Ba2RuTiO6 (#123)
functional: SevenNet-l3i5 (machine-learned potential)
atomic volume: 13.2 Å³ per atom

NaBi2 (Fd-3m)
functional: PBE+D3
atomic volume: 34.6 Å³ per atom